First-principles data

According to ωB97M-V/SMD//B3LYP-D4, the first transition state (TS1) in the aqueous reaction of H2O with Si(OH)2F-OSiH3 (SiO2 model cluster, Si-O bond cleavage) (1 further explicit water, in pure water, associative path; at this point: Si-O forms) has a Wiberg bond index of the Si–O bond to the leaving group of 0.72, an IAO charge on the central Si atom of 1.97 e, an intrinsic atomic orbital (IAO) charge of the departing oxygen of -1.02 e and a bond order (Wiberg) of the nascent Si–O bond of 0.18.
According to r2SCAN+rVV10, C (space group P63/mmc) (graphitic structure, in shear on (10-10) along [-12-10], other stresses relaxed) (remark: past the first instability in r2SCAN+rVV10) has a strain along the plane normal under 35% shear of 6.8 % and a strain along the plane normal under 38.5% shear of 8.0 %.